Calculations on 2H-BaNiO3 (P63/mmc) with r²SCAN+U yield a bulk elastic modulus of 99 GPa.

With r²SCAN+rVV10, we obtain for orthorhombic PbCN2 (010) (Pnma) an E_vac − E_VBM (semilocal DFT) of 5.23 eV and a semi-local DFT electron affinity (EA) of 3.26 eV.

With r²SCAN, we obtain for Mn4Pt10ZnGe (P2/m) a formation energy of -0.59 eV atom⁻¹.

Calculations on Ni2MnTe3 (P21/m) with r²SCAN+rVV10 yield a formation energy of -0.28 eV atom⁻¹.

With r²SCAN+rVV10, we obtain for gamma-GaSe (R3m) a density of 5.02 g/cm³, an energy above the convex hull of competing phases of -91 meV atom⁻¹ and an atomization energy per atom of 3.53 eV atom⁻¹. Measurements on GaSe (hexagonal) find a density of 5.03 g/cm³ (300 K).

With r²SCAN, we obtain for monoclinic Zn2CoSc8 (C2/m) a formation energy of -0.19 eV atom⁻¹.

With r²SCAN, we obtain for Zr2GeAs3 (P-4m2) a calculated E_gap of 0.00 eV.

With DFT-LDA, we obtain for tetragonal Hf4N5 (100) (I4/m) a surface energy σ of 1.92 J m⁻².